Computed values

Ag2CrO2 [P-3m1], (10-10) slab, 5.0 Å thick by r²SCAN => total magnetic moment per atom 0.53 μB/atom
rutile vanadium dioxide, (100) slab, 11.3 Å thick by r²SCAN => total magnetic moment per atom 0.33 μB/atom
Co3Ni2 [R-3m] by r²SCAN => total magnetic moment per atom 1.39 μB/atom; vs experiment: Co0.6Ni0.4 (alloy, Fm-3m): saturation moment per atom = 1.33 μB
LaCo2AsN [Cmcm], (100) slab, 5.6 Å thick by WC => total magnetic moment per atom 0.09 μB/atom
Ba2LaRhO6 [Fm-3m], (110) surface, 9.0 Å film by PBEsol => total magnetic moment per atom 0.20 μB/atom
GdAl, (110) film, thickness ≈ 8 Å, Mg substituted for the outermost Al by LDA => total magnetic moment per atom 3.66 μB/atom
CoPd4Al5 [P4/mmm] by BLYP => total magnetic moment per atom 0.04 μB/atom
ZrMnPt2 [I-4m2], (100) surface, 5.9 Å film by HSE06 => total magnetic moment per atom 1.08 μB/atom
DyAgSn [P63mc] by SCAN+rVV10 => total magnetic moment per atom 1.63 μB/atom
Mn5Te6 [R-3] by r²SCAN (remark: doubtful: it relaxed to a cell whose proportions differ from the given one's by over 8%) => total magnetic moment per atom 2.09 μB/atom
Fe4Zn3, (001) film, roughly 10 Å in thickness, a {100} face of the cubic parent, outermost zinc substituted with indium by r²SCAN => total magnetic moment per atom 1.49 μB/atom
MgFeAlO4 [Imma] by HSE06 (remark: not the ground state) => total magnetic moment per atom 0.71 μB/atom; vs experiment: MgFeAlO4 (spinel, Fd-3m): saturation moment per atom = 0.043 μB
ordered MnP0.25As0.75 [Pm] by HSE12s => total magnetic moment per atom 1.70 μB/atom
TiNb2Mn3 [P4/mmm] by PBEsol => total magnetic moment per atom 0.04 μB/atom
Fe2CoNi2 [R-3m] by r²SCAN => total magnetic moment per atom 1.76 μB/atom
CoNiCu3Al5 [P4mm], (110) slab, 4.1 Å thick by LDA => total magnetic moment per atom 0.00 μB/atom
Sn3AsTe2, (110) film, slab thickness of about 12 Å, indexed in the ordered cell, Sn atoms nearest the surface replaced with Ti by PBEsol => total magnetic moment per atom 0.21 μB/atom
FeCoSb4 [P2/m], (110) surface, 8.4 Å film by HSE06 => total magnetic moment per atom 0.50 μB/atom
CdMn2Br6 [C2/m], sheet, 1 layer by LDA => total magnetic moment per atom 1.11 μB/atom
CrTiSiN [R3m], (11-20) surface, 8.7 Å film by GAM => total magnetic moment per atom 0.74 μB/atom
RuCoCu [P-3m1] by HSE12 => total magnetic moment per atom 1.09 μB/atom
UPt3 [P63/mmc], (0001) slab, 7.4 Å thick by LDA => total magnetic moment per atom 0.39 μB/atom
AgMnSe2 [R3m], (11-20) slab, 3.7 Å thick by LDA (remark: not the ground state) => total magnetic moment per atom 0.94 μB/atom
Fe5Rh, (100) film, about 13 Å thick, with Ni for the outermost Fe by PBEsol => total magnetic moment per atom 1.86 μB/atom
YFe4Sn6, (001) film, slab thickness of about 9 Å, indexed in the ordered cell, Sn atoms nearest the surface replaced with Ge by HSE06 => total magnetic moment per atom 0.92 μB/atom
Fe5GaSn2 [Cmmm] by r²SCAN => total magnetic moment per atom 1.50 μB/atom
CoNi2Zn [R-3m], (11-20) slab, 7.5 Å thick by vdW-DF2 => total magnetic moment per atom 0.63 μB/atom
MnPtCuAl [F-43m] by mBEEF => total magnetic moment per atom 1.02 μB/atom
Fe4GaAl5 [P4/mmm], (110) surface, 8.2 Å film by HSE12 => total magnetic moment per atom 0.97 μB/atom
Hf2TaFe [Fmmm] by PBEsol (remark: doubtful: it relaxed to a cell whose proportions differ from the given one's by over 8%) => total magnetic moment per atom 0.14 μB/atom
MnCoSe2 [P-4m2], sheet, layer number N = 1 by rVV10 (remark: doubtful) => total magnetic moment per atom 0.32 μB/atom
LiCrSe2 [P-3m1] by MS0 => total magnetic moment per atom 0.75 μB/atom